| Compound | System | Method | Remark | Result |
|---|---|---|---|---|
| SiH3(NiPr2) on an amorphous InGaZnO4 film surface with [OH] = 6.9 nm⁻² | not dissociated, surface concentration 0.86E14 cm-2 | r²SCAN+rVV10 | one small patch, and a learned potential made the glass; the surface is metastable, as it has a lower form | net atoms-in-molecules (Bader) charge on the adsorbate 0.06 e; vacuum energy level shift on adsorption -0.38 eV |
| Mo(CH2CHCH2)(CO) adsorbed on Mo(111) | - | rev-vdW-DF2 | - | net QTAIM charge on the adsorbate -1.28 e; work-function difference between the surface with and without the adsorbate, one adsorbate per 1.2 nm² -0.18 eV; highest harmonic wavenumber of the adsorbate 3060 1/cm |
| Si(nPr)(OMe)3 adsorbed on amorphous HfO2 with 6.7 OH per nm² | not dissociated, surface concentration 0.42E14 cm-2 | r²SCAN+rVV10 | one small patch, and a learned potential made the glass | net atoms-in-molecules (Bader) charge on the adsorbate 0.00 e; vacuum energy level shift on adsorption -0.26 eV |
| C2H6/GaN(10-10) adsorption system with a bare substrate | not dissociated, surface concentration 1.01E14 cm-2 | r²SCAN+rVV10 | - | net atoms-in-molecules (Bader) charge on the adsorbate 0.01 e; vacuum energy level shift on adsorption -0.43 eV |